Simulation summary

Q: What does r2SCAN meta-GGA give for ZnNa₂GeSe₄ (space group Pc, #7)?
A: The mean electronic relative permittivity is 5.068 and the long-wavelength refractive index (mean over directions) is 2.251.

Q: What does DFT (PBEsol) give for Lu₂Cl₃I₃ (space group P-6, #174) (constrained to the La₂Cl₃I₃ lattice)?
A: The mean electronic relative permittivity is 4.888, the long-wavelength refractive index (mean over directions) is 2.211 and the birefringence (extraordinary less ordinary index) is 0.097.

Q: What does r2SCAN meta-GGA give for W₂MoN₆ (space group C222, #21) (at 0.5 GPa) (remark: doubtful)?
A: The mean electronic relative permittivity is 10.21 and the long-wavelength refractive index (mean over directions) is 3.196.

Task: estimate the DFT (PBEsol) result for cubic diamond (C).
Answer: mean electronic relative permittivity 5.873, long-wavelength refractive index (mean over directions) 2.424 and birefringence (extraordinary less ordinary index) 0.000
In the lab, it shows an electronic permittivity of 5.7 (diamond, square of refractive index) and a refractive index of 2.42 (diamond, average index). In the lab, C (graphite, P63/mmc) shows a size of the birefringence of 0.5 (single crystal).

Q: What does r2SCAN+D4 give for Rb₃CsTeHI (space group Imm2, #44) (+3% [100]/[010] shear strain)?
A: The mean electronic relative permittivity is 3.188 and the long-wavelength refractive index (mean over directions) is 1.786.

Task: estimate the AK13 result for SnCa₂GeSe₄ (space group P2/m, #10) (under biaxial strain of -2.25% in the (001) plane, other dimensions fixed).
Answer: mean electronic relative permittivity 8.496 and long-wavelength refractive index (mean over directions) 2.915

Q: What does DFT (PBEsol) give for KClF₂ (space group P6₃/mmc, #194)?
A: The mean electronic relative permittivity is 2.086, the long-wavelength refractive index (mean over directions) is 1.444 and the birefringence (extraordinary less ordinary index) is 0.265.

Task: estimate the DFT (PBEsol) result for Na₂CsSbSe₃S (space group Cm, #8).
Answer: mean electronic relative permittivity 4.573 and long-wavelength refractive index (mean over directions) 2.139

Q: What does DFT (PBEsol) give for Sr₄GeTe₅ (space group I4/mmm, #139) (remark: doubtful)?
A: The mean electronic relative permittivity is 10.91 and the long-wavelength refractive index (mean over directions) is 3.303.

Task: estimate the r2SCAN meta-GGA result for Li₂BF₅ (space group I4₁/amd, #141).
Answer: mean electronic relative permittivity 1.847, long-wavelength refractive index (mean over directions) 1.359 and birefringence (extraordinary less ordinary index) -0.010

Task: estimate the r2SCAN meta-GGA result for Al₂BaO₄ (space group C2, #5) (remark: doubtful).
Answer: mean electronic relative permittivity 2.856 and long-wavelength refractive index (mean over directions) 1.690
Experimentally, Al2BaO4 (P63) has a refractive index of 1.683 (at 589 nm).

Q: What does DFT-LDA give for BaGeF₄ (space group Amm2, #38)?
A: The mean electronic relative permittivity is 2.646 and the long-wavelength refractive index (mean over directions) is 1.627.

Task: estimate the DFT (PBEsol) result for CaSr₂BaTe₄ (space group Cmmm, #65).
Answer: mean electronic relative permittivity 6.436 and long-wavelength refractive index (mean over directions) 2.537

Task: estimate the DFT (PBEsol) result for SrTe₃ (space group P4/mbm, #127) (remark: doubtful).
Answer: mean electronic relative permittivity 21.55 and long-wavelength refractive index (mean over directions) 4.643

Task: estimate the DFT (PBEsol) result for Cs2SeN2 (space group R-3m) (remark: doubtful).
Answer: mean electronic relative permittivity 5.724 and long-wavelength refractive index (mean over directions) 2.393

Q: What does r2SCAN meta-GGA give for In₄TlIBr₄ (space group Imm2, #44)?
A: The mean electronic relative permittivity is 5.806 and the long-wavelength refractive index (mean over directions) is 2.409.